First-principles data

Si–N bond-breaking reaction between HF and Si(NH2)2F-NHSiH3 (silicon nitride in the cluster approximation) under aqueous conditions, 3 further explicit waters, etchant at 1 mol/L, associative path by ωB97M-V/SMD//B3LYP-D4 (remark: this method missed its lab check; the change with temperature is unreliable; probably overstates the barrier, as another protonated group would leave first; another path, with a much lower barrier, may be taken instead; ωB97M-V's Si-N barriers are far below those from measured etch rates) => free energy of activation ΔG_act (80 °C, max. rise from reactants or any prior minimum) 57.4 kJ/mol, log10 of the per-bond transition state theory rate in s⁻¹ at 80 °C in 1 M etchant 4.4
bare GaAs(110) surface, C atom (bonded to H and 2 C) of intact adsorbed acetylacetone (enol), coverage 0.74 per nm² by HSE06 ΔSCF on r2SCAN+rVV10 geometries (remark: not checked against measurements; less sure, as electrons probably drifted into a level that the hole pulls down) => shift in carbon 1s binding energy from that of carbon bonded to hydrogen and 2 carbon atoms in acetylacetone vapour -0.04 eV
low-density a-InGaZnO4 (ρ = 5.24 g/cm³), defect-free by LAK on r2SCAN geometries (remark: such values missed their lab check; a learned potential made the glass) => mean size of the quadrupole coupling C_Q of ⁶⁷Zn (highest of 8 quenched samples) 30.0 MHz, scatter (1σ) of the mean size of the quadrupole coupling C_Q of ⁶⁷Zn (over 8 quenched samples) 2.2 MHz, mean size of the quadrupole coupling C_Q of ⁷¹Ga (mean over 8 quenched samples) 15.9 MHz, mean size of the quadrupole coupling C_Q of ⁷¹Ga (lowest of 8 quenched samples) 13.9 MHz, mean size of the quadrupole coupling C_Q of ⁷¹Ga (highest of 8 quenched samples) 17.5 MHz, scatter (1σ) of the mean size of the quadrupole coupling C_Q of ⁷¹Ga (over 8 quenched samples) 1.1 MHz
dissociative (e,2e) ionization of gas-phase ScCl3(C2H4) to C2H4⁺ and neutral ScCl3 by B2GP-PLYP-D3(BJ)//ωB97X-D3(BJ) (remark: not checked against measurements) => thermochemical threshold at 0 K 11.16 eV
Si (Fd-3m) with Tl on 3.12% of the Si sites (1.5×10²¹ cm⁻³), periodic array of neutral dopants, at the undoped r2SCAN lattice, no spin-orbit coupling by TASK on r2SCAN geometries (remark: not checked against measurements) => scattering potential of the dopant for valence band holes (product of cell volume and r.m.s. matrix element, wave vector change 0.82 Å⁻¹, 0.32 eV from the band edge) 180 eV Å³
tetragonal HfO2:Sc,Ta (P42/nmc, 12.5% Sc and 12.5% Ta relative to all cations), stress-free, one quasi-random Hf24Sc4Ta4O64 cell by r2SCAN+rVV10 (remark: the tetragonal cell is distorted, and is tetragonal only on average) => Bader charge of Sc (average) 2.13 e, Bader charge of Hf (average) 2.74 e, Bader charge of Ta (average) 3.03 e, Bader charge of O (average) -1.35 e
gas-phase ion-pair formation e⁻ + CoCp(C2H4)2 → CoCp(C2H4)⁻ + C2H4⁺ + e⁻ by PBE0-D3(BJ)//ωB97X-D3(BJ) (remark: not checked against measurements; the double hybrid and the other functionals disagree) => thermochemical threshold at 0 K 10.23 eV
reaction Co(PF3)* → Co* + PF3* on Co/Si-terminated CoSi(100) precovered with 15.4 Si per nm², 1.17 nm² cell by r2SCAN+rVV10//rev-vdW-DF2 (remark: the same calculation in rev-vdW-DF2 missed its lab check on clean surfaces' barriers; the surface itself rearranges; the layer rearranges into a higher form than its reference, and a lower one may exist; the barrier may be too high, as the path starts above the reactants' lowest state; the slab's lower magnetic state isn't used) => intrinsic activation energy of the surface step, from the adsorbed reactant 1.08 eV, transition-state energy relative to the separately adsorbed products 0.50 eV
Al3Ni (space group #62), 0.2 at.% excess Ni by r2SCAN + transition-state theory with r2SCAN vibrations (remark: this method missed its lab check on diffusion in compounds; leaves out a mechanism that could be faster; a lower path may exist) => E_a of the net-transport (non-tracer) diffusivity of Ni along a at 300 °C 1.73 eV, base-10 logarithm of the net-transport diffusion coefficient of nickel along [100], as distinct from its tracer value, in cm²/s at 100 °C -26.2, base-10 logarithm of the net-transport diffusion coefficient of nickel along [100], as distinct from its tracer value, in cm²/s at 300 °C -18.1, base-10 logarithm of the net-transport diffusion coefficient of nickel along [100], as distinct from its tracer value, in cm²/s at 400 °C -15.8, D_0 of Ni along the a axis for net transport (not tracer diffusion) 0.001 cm²/s, activation volume for net-transport (non-tracer) diffusion of Ni along the a axis 0.06 atomic volumes
a-TiO2 with an OH site density of 4.1 sites/nm², trichloro(cyclopentadienyl)hafnium adsorbed, 1.46 nm² cell by r2SCAN+rVV10 (remark: one patch of a glass that a learned potential made) => dipole moment change per cell upon adsorption (positive end outward = positive) 0.08 e Å, ΔE_ZPE of adsorption 0.07 eV, adsorption entropy ΔS_ads at 250 °C and 1 bar, harmonic approximation -217 J/(mol K)
GaP (space group #216), 3-layer microtwin on (111), both faces together by r2SCAN (remark: not checked against measurements) => fault energy per unit area 42.4 mJ/m², unrelaxed fault energy 44.4 mJ/m²
an isolated pair of neutral B and Bi atoms, lowest electronic state found, classical scattering by the repulsive part of the potential, by centre-of-mass energy by scalar-relativistic MP2 (remark: not checked against measurements) => cross section for momentum transfer at an energy of 100 eV 2.93 Å², cross section for momentum transfer at an energy of 300 eV 1.68 Å², cross section for momentum transfer at an energy of 1000 eV 0.814 Å²
Ir(CH2CHCH2)(CO)3 on the Si-terminated IrSi(011) surface (axes b < a < c) by r2SCAN+rVV10//rev-vdW-DF2 (remark: the same calculation in rev-vdW-DF2 missed its lab check on binding energies) => G_ads (harmonic), 10 Pa, 200 °C -1.88 eV, G_ads (harmonic), 10 Pa, 300 °C -1.54 eV, G_ads (harmonic), 10 Pa, 400 °C -1.21 eV
Ru(0001) slab with an ordered (2×2) overlayer of O adatoms in threefold hcp positions (¼ monolayer), surface Ru atom (bonded to O and 9 Ru, and to Br of the adsorbate; 1.1 Å below the adsorbate-free surface's top heavy atom; one of 3 alike) beside reacted HBr (split into Br (on Ru) and H (on Ru)), coverage 0.99 per nm² by r2SCAN+rVV10 (remark: other products may be lower) => bonded Ru–O distance 2.02 Å, smallest bond length d(Ru–Ru) 2.59 Å, longest Ru–Ru bond length 2.83 Å, Ru–Br(ads) bond length 2.60 Å
freestanding (-111)-oriented monoclinic ZrO2 (P21/c) thin film with a thickness of 6 cation layers, bare, doped with 1 Al for Zr and 1 interstitial H per 44 Å² cell, dopants in the middle layers by r2SCAN+rVV10 (remark: not checked against measurements) => solution energy (corundum and H2O consumed, monoclinic ZrO2 formed) 1.102 eV per Al, unsigned change in vacuum-level step relative to the undoped film 0.22 eV
non-crystalline Ga2O3, H on metal at an O vacancy holding one H (charge +1) by r2SCAN (remark: such values missed their lab check, which had only other elements; a learned potential made the glass; some sites include a lasting rearrangement of the glass) => magnitude of the ²H NQCC C_Q, 12-site average 0.073 MHz, smallest absolute ²H quadrupole coupling constant C_Q among 12 sites 0.050 MHz, maximum magnitude of the ²H quadrupolar coupling constant C_Q over 12 sites 0.085 MHz, site-to-site variation in the absolute ²H quadrupole coupling constant C_Q (1σ, 12 sites) 0.010 MHz, size of the quadrupole coupling C_Q of ²H (mean over the 4 sites where it's bonded to 1 Ga) 0.076 MHz, size of the quadrupole coupling C_Q of ²H (mean over the 7 sites where it's bonded to 2 Ga) 0.073 MHz